Computed values

Calculations on an O atom (bonded to 2 Ga and 1 Zn; 3.41 Å from the defect) at an O vacancy holding one H (charge -1; as H on metal; the missing O was bonded to 3 In and 1 Zn; nearest metals Zn at 1.5 Å, Zn at 1.7 Å, Zn at 1.8 Å, Zn at 2.4 Å and Zn at 3.2 Å) in amorphous InGaZnO4 with r2SCAN meta-GGA (remark: such values missed their lab check; a learned potential made the glass; metals trap two of the electrons, and in HSE06 such forms are almost never as stable as charge +1; includes a lasting rearrangement of the glass) yield a ¹⁷O C_Q of 3.61 MHz and an electric-field-gradient (EFG) asymmetry η of 0.84. With transition-state theory on rev-vdW-DF2//r2SCAN+rVV10, we obtain for the ligand transfer F* + AlCl(CH3)2 → Cl* + AlF(CH3)2, which hands Cl to a top Al atom (originally bonded to 2 O and 2 F) on amorphous Al2O3 with 7.2 F/nm² (1.11 nm² cell) (remark: r2SCAN+rVV10 missed its lab check on barriers; a higher saddle may lie on the way; one patch of a glass that a learned potential made; the products lie above the transition state; the surface is metastable, as it has a lower form) a log10 of the unimolecular rate constant in s⁻¹ at 150 °C, adsorbed state to transition state of 4.2, a log10 of the unimolecular rate constant in s⁻¹ at 250 °C, adsorbed state to transition state of 5.8 and a log10 of the unimolecular rate constant in s⁻¹ at 350 °C, adsorbed state to transition state of 7.0. Calculations on the point defect Ir_Si in α-quartz SiO2 (P3221, #154) (net spin 2 μB at charge -1 and 1 μB at charge -2) with DD-r2SCAN yield a generalized coordinate change ΔQ, charge states -1/-2 of 3.22 amu^½ Å and a max. atomic displacement, -1/-2 of 0.38 Å. With a mean-field microkinetic model on optB88-vdW//rev-vdW-DF2 (worse than guessing on published processes), we obtain for thermal ALD of NiAl on Al/Ni-terminated NiAl(110) from Ni(iPr-dad)2, then Al(CH3)2Cl, then H2 (doses: 10 Pa for 2 s then 100 Pa for 10 s then 100 Pa for 10 s, with 5 s purges, iPr-dad: 1,4-diisopropyl-1,4-diazabutadiene) (remark: this model missed its lab check; the model has no sink for the precursor's carbon, so any that stays limits growth; self-limited growth, off the film's composition, with solid C favoured) a net Al atom uptake per ALD cycle at 400 °C of 1.2 atoms/nm² and a net Ni atom uptake per ALD cycle at 400 °C of 0.75 atoms/nm². Calculations on an O vacancy holding one H in amorphous Ga-Zn oxide (Ga:Zn = 5:1) (Fermi level at the conduction band minimum, against ½O2 and ½H2) with DD-PBE0 (remark: a learned potential made the glass; not checked against measurements) yield a σ(E_f) over sites, q = +1 of 0.42 eV and a σ(E_f) over sites, q = -1 of 0.43 eV. Calculations on the gas-phase dissociative ionization e⁻ + InCl(NEtMe) → InCl + NEtMe⁺ (rearranged) + 2 e⁻ with ωB97M-V//ωB97X-D3(BJ) (remark: not checked against measurements) yield a minimum energy thermochemically required for the reaction at 0 K of 5.70 eV. Calculations on an O atom (bonded to 3 Ga; 2.66 Å from the defect) at an O vacancy holding one H (charge -1; as H on metal; the missing O was bonded to 4 Ga; nearest metals Ga at 1.2 Å, Ga at 1.5 Å, Ga at 3.2 Å, Ga at 3.4 Å and Ga at 3.4 Å) in amorphous Ga2O3 with HSE06 on r2SCAN geometries (remark: such values missed their lab check; a learned potential made the glass; metals trap two of the electrons, and in HSE06 such forms are almost never as stable as charge +1) yield a ¹⁷O C_Q of 6.34 MHz. Calculations on antipolar Pbca ZrO2 co-doped with 3.12% La on the cation sublattice and 1.56% F on the anion sublattice (stress-free, one quasi-random Zr31LaO63F cell) with HSE06 on r2SCAN+rVV10 geometries (remark: not checked against measurements) yield a calculated energy gap (counting any defect levels) of 5.38 eV.